{"formula": "orthorhombic BaCaTi2O6", "sg": "Amm2, no. 38", "xc": "r2SCAN", "density [g/cm³]": 4.82, "energy above competing phases [meV/atom]": 31, "cohesive energy [eV/atom]": 6.45}
{"formula": "monoclinic Ag2NiMnO4", "sg": "P2/c, no. 13", "xc": "r2SCAN+U", "density [g/cm³]": 6.93, "energy above competing phases [meV/atom]": -63}
{"formula": "cubic ordered Mg0.75Zn0.25O", "sg": "Pm-3m, no. 221", "xc": "r2SCAN+rVV10", "density [g/cm³]": 4.49, "energy above competing phases [meV/atom]": 17, "cohesive energy [eV/atom]": 4.98}
{"formula": "tetragonal silver thioarsenate", "sg": "I-42m, no. 121", "xc": "r2SCAN+rVV10", "density [g/cm³]": 4.90, "energy above competing phases [meV/atom]": 24, "cohesive energy [eV/atom]": 3.23}
{"formula": "tetragonal CuHg2AlS4", "sg": "I-42m, no. 121", "xc": "r2SCAN", "density [g/cm³]": 5.88, "cohesive energy [eV/atom]": 3.10}
{"formula": "rhombohedral Zn3In2Te6", "sg": "R3, no. 146", "xc": "r2SCAN+rVV10", "density [g/cm³]": 5.71, "energy above competing phases [meV/atom]": 19, "cohesive energy [eV/atom]": 2.78}
{"formula": "Cu2SiTe3", "sg": "Cmc21", "xc": "r2SCAN+rVV10", "density [g/cm³]": 5.81, "energy above competing phases [meV/atom]": 29, "cohesive energy [eV/atom]": 3.51, "experiment": "Cu2SiTe3 (cubic): density = 5.47 g/cm³ (possibly tetragonal)"}
{"formula": "tetragonal ThFe2Ge2", "sg": "I4/mmm, no. 139", "xc": "r2SCAN", "density [g/cm³]": 9.21, "energy above competing phases [meV/atom]": -7, "cohesive energy [eV/atom]": 5.03, "states at Fermi level [per eV per atom]": 0.35}